Calculated properties

monoclinic PtIrSi2 (P2_1/m), neutral Ir vacancy, supercell size: 32 atoms / PBE / mean outward shift of the defect site's first shell of neighbours -0.053 Å / largest shift of a host atom 0.172 Å
orthorhombic HfTe5 (Cmcm), neutral Te vacancy (next to 1 Hf and 5 Te), supercell size: 36 atoms / r2SCAN+D3(BJ) / mean outward shift of the defect site's first shell of neighbours -0.100 Å / largest shift of a host atom 0.247 Å
WC-type NbN, neutral N vacancy, supercell size: 54 atoms / PBE / mean outward shift of the defect site's first shell of neighbours 0.015 Å / largest shift of a host atom 0.018 Å
cubic AlGa3N4 (P-43m), neutral Ga-on-Al antisite defect, supercell size: 32 atoms / PBE / mean outward shift of the defect site's first shell of neighbours 0.055 Å / largest shift of a host atom 0.055 Å